Task: estimate the ωB97X-D3(BJ) result for the product complex of the gas-phase ligand exchange TaH(CH3)3Cl + SiH4 → TaH2(CH3)3 + SiH3Cl (singlet).
Answer: Si–Cl separation for the bond created by the reaction 2.11 Å and Si-Cl Mayer bond order (bond formed by the reaction) 1.03

Q: What does ωB97X-D3(BJ) give for the transition state of the gas-phase abstraction reaction between SiCl$_{4}$ and GeH$_{3}$ to give SiCl$_{3}$ and GeH$_{3}$Cl (on the doublet surface)?
A: The Si-Cl distance (breaking bond) is 2.37 Å, the Si-Cl Mayer bond order (breaking bond) is 0.67, the length of the forming Ge–Cl bond is 2.39 Å and the Mayer bond order between the bond-forming Ge and Cl atoms is 0.60.

Task: estimate the ωB97X-D3(BJ) result for the gas-phase oxidative addition Rh(hfac)(CO) + SiH2Cl2 → Rh(SiH2Cl)(hfac)Cl(CO) (hfac: hexafluoroacetylacetonate).
Answer: internuclear distance R(Si-Cl) of the ruptured bond in the reaction product 2.63 Å, MBO of the broken Si–Cl bond in the product 0.28, length of the newly formed Rh–Si bond in the product 2.29 Å, MBO of the newly formed Rh–Si bond in the product 0.89, length of the newly formed Rh–Cl bond in the product 2.29 Å and MBO of the newly formed Rh–Cl bond in the product 0.90

Q: What does ωB97X-D3(BJ) give for the gas-phase silylation ZrCl4 + Si2Cl6 → Zr(SiCl3)Cl3 + SiCl4?
A: The r_Si–Cl (new bond in product 2) is 2.02 Å, the Mayer bond order (MBO) of the newly formed Si–Cl bond in the second product is 1.25 and the net charge on Si in the second product from Hirshfeld population analysis is 0.34 e.